According to r2SCAN+rVV10, one HF molecule in OSG (SiCOH) with one methyl group per three Si atoms (modeled as Si30C10O55H30) (solute at rest in its lowest-energy site in one amorphous cell, centred 2.34 Å from the nearest atom of the solute-free host, minimum solute–host separation r(H–O) = 1.63 Å) (remark: the glass is a bond-switching model) has a highest harmonic normal-mode frequency of the gas species with the glass network fixed of 3420 cm⁻¹, a 2nd highest harmonic frequency from the guest-only partial Hessian of 830 cm⁻¹, an ω_harm of the guest (3rd highest mode, fixed host) of 680 cm⁻¹, a 4th highest harmonic normal-mode frequency of the gas species with the glass network fixed of 210 cm⁻¹, a 5th highest harmonic normal-mode frequency of the gas species with the glass network fixed of 80 cm⁻¹ and a 6th highest harmonic normal-mode frequency of the gas species with the glass network fixed of 70 cm⁻¹.
At the ωB97M-V//r2SCAN+rVV10 level, Hf(NMe2)4 adsorbed on Ge(100)-(2×1), with one H on each dimer atom (associative (non-dissociative) adsorption at 0.78 nm⁻²) (remark: not checked against measurements) shows an adsorption energy E_ads (negative = exothermic) of -0.81 eV.
At the RPBE//rev-vdW-DF2 level, the reaction WF6(g) + 3/2 SiH3CH3(g) → W(s) + 3/2 SiF4(g) + 9/4 H2(g) + 3/2 CH3(g) (remark: this method missed its lab check, putting depositions too far uphill) shows an electronic energy of reaction of -1.39 eV, a free energy of reaction, ΔGr, at 200 °C and a partial pressure of 1 bar for each gas of -3.19 eV, a free energy of reaction, ΔGr, at 300 °C and a partial pressure of 1 bar for each gas of -3.52 eV and a free energy of reaction, ΔGr, at 400 °C and a partial pressure of 1 bar for each gas of -3.85 eV.
According to rev-vdW-DF2//r2SCAN+rVV10, the reaction Si2H5* + H* → SiH2* + SiH4(g) (elimination from an adsorbed fragment; the group's SiH3 leaves with the other site's H) at neighbouring atoms of two dimers in one row (Ge-Si2H5 and Ge-H) on otherwise hydrogen-terminated Si(001) 2x1 surface (surface supercell of 2.36 nm²) (remark: not checked against measurements) has a forward reaction barrier, Ea,fwd of 2.19 eV and a reverse activation energy from the adsorbed products of 1.50 eV.
According to r2SCAN meta-GGA, a Zn atom (bonded to 4 O; 3.48 Å from the defect) at an O vacancy (charge 0; the missing O was bonded to 3 In and 1 Ga; nearest metals In at 2.0 Å, Ga at 2.0 Å, In at 2.2 Å, In at 2.5 Å and Zn at 3.5 Å) in amorphous InGaZnO4 with a low mass density of 4.75 g cm⁻³ (remark: not checked against measurements; a learned potential made the glass; with the core hole its sign may differ) has an initial-state Zn 1s core-level binding energy shift relative to the Zn average in the defect-free film of 0.23 eV and an initial-state Zn 1s core-level shift (CLS) from the same atom's binding energy in the pristine structure of 0.06 eV.
According to optB88-vdW//rev-vdW-DF2, atomic O coadsorbed with acetylacetonate on Rh(111) (acac preadsorbed at 1.3 per nm²) (1.57 nm² cell, acac: acetylacetonate) (remark: the same calculation in rev-vdW-DF2 missed its lab check on clean surfaces; the clean surface's cell may differ in width) has an adsorption energy difference from the bare surface (positive if weaker) of -0.01 eV.
At the r2SCAN with semicore states level, an O atom (bonded to 1 In and 2 Ga at 1.83 to 2.16 Å) (the lower in coupling of 2 such) in amorphous indium gallium zinc oxide with an atomic ratio of In:Ga:Zn = 1:4:1 (sample 1, generated by quenching, no defect introduced) (remark: such values missed their lab check; a learned potential made the glass) shows a C_Q(¹⁷O) of 4.07 MHz.
At the r2SCAN meta-GGA level, a Ga atom (bonded to 4 O; 3.96 Å from the defect) (the lower in coupling of 2 such) at an O vacancy holding two H (charge 0; as two H on metals; the missing O was bonded to 3 In and 1 Zn; nearest metals In at 2.1 Å, Zn at 2.3 Å, In at 2.5 Å, In at 2.6 Å and Zn at 3.4 Å) in amorphous indium gallium zinc oxide with an atomic ratio of In:Ga:Zn = 1:1:2 (remark: such values missed their lab check; a learned potential made the glass; includes a lasting rearrangement of the glass) shows a NQCC C_Q for Ga-71 of -15.0 MHz and an electric field gradient asymmetry parameter of 0.60.
According to r2SCAN meta-GGA, an isolated [100] nanowire with a diameter of 1.48 nm, made of CuAl2 (I4/mcm) (Al48Cu24 per period, 72 atoms in total) (remark: this method missed its lab check on elements' work functions; partly reconstructed from the ideal cut) has a Φ of 4.29 eV.
At the r2SCAN+rVV10//rev-vdW-DF2 level, adsorbed H2O on Si-terminated NiSi2(111) (remark: the same calculation in rev-vdW-DF2 missed its lab check on binding energies) shows an adsorption Gibbs free energy ΔG_ads(T, p) at T = 200 °C and p = 10 Pa, harmonic approximation of 0.70 eV, an adsorption Gibbs free energy ΔG_ads(T, p) at T = 300 °C and p = 10 Pa, harmonic approximation of 0.91 eV and an adsorption Gibbs free energy ΔG_ads(T, p) at T = 400 °C and p = 10 Pa, harmonic approximation of 1.11 eV.
According to HSE06 hybrid DFT, Ga,Ta-codoped polar orthorhombic ZrO2 (Pca2₁) with 3.12% Ga and 3.12% Ta on the cation sites (unstressed, one Zr30GaTaO64 special quasi-random structure, single-domain, long axis labelled 1, positive 3 along the polarization relative to the fluorite parent phase) (remark: not checked against measurements) has a piezoelectric stress coefficient e33 of -1.55 C/m², a piezoelectric stress coefficient e31 of -2.49 C/m², a piezoelectric stress coefficient e32 of -1.97 C/m², a piezoelectric stress coefficient e15 of -0.41 C/m² and a piezoelectric stress coefficient e24 of 0.69 C/m².
According to r2SCAN meta-GGA, a chlorine-for-carbon substitution neighboring interstitial hydrogen in 4H-SiC (4H polytype, charge +2, Cs symmetry, local vibrational mode: the highest of 3, mainly a stretch of Si-H) (remark: the structure may be metastable in r2SCAN) has a KE(defect H)/KE(mode) of 0.98 and a vibration angle of the defect's H atom with respect to the c-axis of 69 deg.
At the scalar-relativistic MP2 level, the Mg + Mo system (two neutral atoms in free space) (most stable electronic state found, E = 0 for the dissociated atoms) (remark: not checked against measurements; less sure, as one determinant describes the pair poorly) shows a pair interaction energy at an interatomic distance of 0.8 Å of 216.0 eV and a pair interaction energy at an interatomic distance of 1.8 Å of 5.563 eV.
At the transition-state theory on rev-vdW-DF2//r2SCAN+rVV10 level, the reaction [C6H6N]* + Hf(NMe2)4 → NMe2* + [C6H6N]Hf(NMe2)3* (Hf(NMe2)4 = tetrakis(dimethylamido)hafnium) at a full inhibitor layer of aniline (bound by aniline + OH* → C6H6N* + H2O; 2.3 per nm²) on hydroxylated m-ZrO2(-111) with 4.5 × 10¹⁴ bridging OH/cm² (1.33 nm² slab cell, gas phase at 10 Pa) (remark: not checked against measurements; from a constrained structure, not a true saddle; in the adsorbed product the ligand only bridges to the surface; the product can fall back, so it assumes a further step that takes 1 s; the top may be a constrained point on the way into the layer; with estimated vibrations) shows a log10(net TOF / s⁻¹) at 150 °C, without competing reactions of -17.5, a log10(net TOF / s⁻¹) at 250 °C, without competing reactions of -18.2 and a log10(net TOF / s⁻¹) at 350 °C, without competing reactions of -18.7.
According to r2SCAN+rVV10//rev-vdW-DF2, Zn(hfac) adsorbed on Ir(111) (hfac: hexafluoroacetylacetonate) (remark: the same calculation in rev-vdW-DF2 missed its lab check) has an E_form (ref. Zn(s), H2O(g), CH4(g), HF(g), H2(g)) of 7.82 eV.
According to r2SCAN+rVV10, SiH4 adsorbed on bare anatase TiO2(101) (coverage 0.86 per nm², intact) (remark: not checked against measurements) has an adsorption energy E_ads (negative = exothermic) of -0.34 eV.
At the GGA-PBEsol level, the band of the bend of OH bonded to two Hf (the 4th highest in wavenumber of 4 such; one mode per cell) at the reacting site after the step O-H* + WF6 → O-WF5* + HF on hydroxylated (-111)-oriented monoclinic HfO2 surface with 2.3 × 10¹⁴ terminal and 2.3 × 10¹⁴ bridging OH per cm² (simulation cell of 1.3 nm²) (remark: not checked against measurements; the product may have lower forms; rough, from few k-points) shows an infrared band strength per cell, summed over the two in-plane axes of 140 km/mol.
According to B2GP-PLYP-D3(BJ)//ωB97X-D3(BJ), gaseous AlMe3 (name: trimethylaluminium (TMA)) (remark: not checked against measurements; the ion is at best metastable) has an adiabatic electron affinity (AEA) of -0.12 eV and a negative-ion vertical detachment energy of 0.58 eV.
At the PBEsol on HSE06 geometries level, a regular C-C bond with added H (charge -1; 0.5 Å into the 4H-SiC from the interface at the Si face (0001) of 4H-SiC; nearest its centre are C at 0.5 Å, H at 1.0 Å and C at 1.2 Å) in a stack of polar-face SiO2/4H-SiC interface model 4 (remark: atoms' shifts narrowly missed their lab check; one small model of the interface; the named bond stays whole, and another breaks) shows an initial-state shift in the 1s binding energy of one carbon atom caused by the defect centered 0.5 Å away of -1.97 eV, an initial-state shift in the 1s binding energy of one carbon atom caused by the defect centered 1.2 Å away of -0.73 eV, an initial-state shift in the 1s binding energy of one carbon atom caused by the defect centered 2.0 Å away of -0.73 eV, an initial-state shift in the 2p binding energy of one silicon atom caused by the defect centered 2.2 Å away of -0.62 eV, an initial-state shift in the 2p binding energy of one silicon atom caused by the defect centered 2.7 Å away of -0.41 eV and an initial-state shift in the 1s binding energy of one oxygen atom caused by the defect centered 2.7 Å away of -0.37 eV.
According to HSE06 on r2SCAN geometries, an O atom (bonded to 3 Ga and 1 Zn; 3.47 Å from the defect) at an O vacancy (charge +2; the missing O was bonded to 1 In and 2 Ga; nearest metals In at 2.1 Å, Ga at 2.3 Å, Ga at 2.5 Å, Ga at 2.6 Å and Ga at 3.5 Å) in amorphous In-Ga-Zn oxide (In:Ga:Zn = 2:3:1) (remark: such values missed their lab check; a learned potential made the glass; the sign means little, as η is near 1) has a C_Q(¹⁷O) of -2.34 MHz.
According to r2SCAN-D4//ωB97X-D3(BJ), the gas-phase dissociative electron attachment e⁻ + CHFClBr → CFClBr⁻ + H (remark: not checked against measurements) has a minimum energy thermochemically required for the reaction at 0 K of 1.74 eV.
According to r2SCAN-D4//ωB97X-D3(BJ), the dissociation of CF2I2 into CF2I and I in the gas phase (remark: not checked against measurements) has a BDE at 0 K of 1.87 eV.
According to r2SCAN+rVV10, Hf0.5Zr0.5O2 + 6.25 at.% Ge (cation basis), orthorhombic Pbca, antipolar (epitaxial constraint: polar phase (001), biaxial strain +3%, orientation of lowest energy for this phase, 1 SQS, Hf15Zr15Ge2O64) has a volume/cation of 34.24 Å^3 and a mean in-plane stress (tensile positive) of 12.1 GPa.
At the RPBE level, an isolated Ru adatom on Cu(100) whose top layer contains Ti at a fraction of 1/4 (remark: the same calculation in r2SCAN+rVV10 missed its lab check on metal adatoms; the adatom is metastable, as it's lower once it enters or rearranges the surface; the added element's arrangement is assumed) shows an adsorption energy relative to the free atom (negative = bound) of -5.325 eV.
At the HSE06 hybrid DFT level, interstitial oxygen in zincblende GaAs (charge-state-specific ground-state geometry) (remark: it may have changed its form; a charge isn't stable at this strain) shows a (0/-2) transition level above the valence band maximum under +2% biaxial (001) in-plane strain, for the lowest-energy orientation of 1.169 eV and a Fermi level above EV at which the stable charge state changes between 0 and -2, for the lowest-energy defect orientation at +1% strain under uniaxial stress along [110] of 1.260 eV.
At the RPBE level, dangling bond on a silicon atom with two nitrogen and one oxygen nearest neighbors, in the vicinity of the Si4O5N2/Si(001) interface (1.9 Å into the amorphous Si4O5N2 from interface 1, total charge 0, reaction: Si-H + NH3 → Si-NH2 + H2) (remark: one path at one site in one model; an end point may not be fully relaxed; the path dips below its start; not checked against measurements) shows a reaction energy (negative = exothermic) of -0.21 eV.
At the ωB97M-V//ωB97X-D3(BJ) level, the gas-phase dissociation B2(OH)4 → HOBB(OH)2 + OH (parent molecule: tetrahydroxydiboron) (remark: not checked against measurements) shows a BDE at 0 K of 6.33 eV.
According to r2SCAN-D4//ωB97X-D3(BJ), gaseous MoOI2 (remark: the singlet is spin-contaminated, so the true gap may be twice this) has a singlet–triplet gap (ES − ET) of 24.1 kJ/mol.
At the PBE0-D3(BJ)/SMD//B3LYP-D4 level, the aqueous cleavage of the Si-O bond of Si(OSiH3)2(SiH3)-OSiH3 (a cluster model of silicon's native oxide) by F⁻ (3 further explicit waters, etchant at 1 mol/L, associative path) (remark: this method missed its lab check; in ωB97M-V/SMD it lies below a neighboring minimum, so is no barrier from that side) shows a G(TS1) − G(separated reactants) for Si–F formation at 25 °C of 46.1 kJ/mol.
At the r2SCAN+rVV10 level, the reaction Ru(PhEt)(Et-chd·H)* + H2 → RuH(PhEt)* + Et-chd·H2 on amorphous SiO2 with 4.1 OH per nm², carrying the product of O-H* + Ru(PhEt)(Et-chd) → O-Ru(PhEt)(Et-chd·H)* (1.45 nm² cell) (remark: one patch of a glass that a learned potential made; the precursor's own reaction is doubtful; the slab has a lower form) shows a q_Bader of the reacting Ru atom at the transition state of 0.85 e and a q_Bader of the reacting C atom at the transition state of -0.15 e.
According to r2SCAN+rVV10, the polar Pca2₁ phase of HfO2 with 6.25 cat.% Al and F on 3.12% of anion sites (stress-free, Hf30Al2O62F2 SQS supercell, one configuration) (remark: not checked against measurements) has a BH of 208 GPa and a VRH shear modulus of 101 GPa.
According to r2SCAN meta-GGA, the Os surface vacancy on CsCl-structured OsSi(110) with mixed Os–Si termination (ideal bulk termination) (remark: not checked against measurements; uses lower magnetic states in which it wasn't relaxed; this ideal face wouldn't be stable in equilibrium) has a Vineyard prefactor for hopping across [001] of 19 THz and a modulus of the imaginary normal-mode frequency at the saddle-point configuration, across [001] of 2.2 THz.